{"formula": "amorphous SiO2 with 4.1×10¹⁴ OH/cm²", "case": "tetrakis(dimethylamido)hafnium adsorbed on a full inhibitor layer of bis(dimethylamino)dimethylsilane (bound by SiMe2(NMe2)2 + H* → SiC4H12N* + C2H7N; 2.1 per nm²), less one molecule per cell,, cell footprint 1.45 nm²", "xc": "optB88-vdW//r²SCAN+rVV10", "remark": "not checked against measurements; one patch of a glass that a learned potential made; the reference layer relaxed to a lower form; the slab has a lower form", "molecular adsorption energy (negative if bound) [eV]": -1.13}